1. K2TiRuO6 (Fm-3m), neutral O vacancy, 40-atom cell, from the pure elements: r2SCAN E_f 2.18 eV